First-principles data

| formula | symmetry | functional | range-separation parameter of the model dielectric function [Å⁻¹] |
|---|---|---|---|
| AlPO4 | P-1 | a fit to the RPA's screening (on r2SCAN's bands) | 1.42 |
| bridgmanite (MgSiO3) | - | a fit to the RPA's screening (on r2SCAN's bands) | 1.54 |
| ZrBaSe3 | Pnma | a fit to the RPA's screening (on r2SCAN's bands) | 1.21 |
| cubic Y2O3 | - | a fit to the RPA's screening (on r2SCAN's bands) | 1.38 |
| AcS2 | C2/m | a fit to the RPA's screening (on r2SCAN's bands) | 1.28 |
| NbO2F | R-3m | a fit to the RPA's screening (on r2SCAN's bands) | 1.18 |
| beta-Ca2SiO4 | P21/c | a fit to the RPA's screening (on r2SCAN's bands) | 1.45 |
| Ga2SbP | I-42d | a fit to the RPA's screening (on r2SCAN's bands) | 1.19 |